First-principles data

| Formula | Symmetry | System | Functional | Result |
|---|---|---|---|---|
| ScGaN2 | P4/nmm | - | MS-PBEl | enthalpy of formation -0.9 eV per atom |
| Mg2PbSnTe4 | No. 25 | - | SCAN+rVV10 | directionally averaged hole effective mass (harmonic mean) 0.202 m_e |
| In5N4 | R-3m | - | HSE06+D3(BJ) | enthalpy of formation 0.2 eV per atom |
| AgYGaSn | No. 47 | - | r2SCAN+rVV10 | near-Fermi-level density of states (DOS, window half-width ≈ 0.2 eV) 0.330 states/eV per atom; mean magnitude of the group velocity on the Fermi surface 8.415 10⁵ m/s |
| RbCsMgBrCl3 | No. 107 | +3% (001) biaxial strain | SCAN+rVV10 | cell volume per atom 32 Å³/atom |
| Ti3SnN2 | No. 194 | - | PET-MAD-S 1.6 (machine-learned potential) | enthalpy of formation -1.5 eV per atom |
| SrAlPt2Sn | I-4m2 | - | SCAN | near-Fermi-level density of states (DOS, window half-width ≈ 0.2 eV) 0.434 states/eV per atom |
| ordered In0.6Ga0.4As | No. 160 | - | PET-OMat-S (machine-learned potential) | cell volume per atom 27 Å³/atom |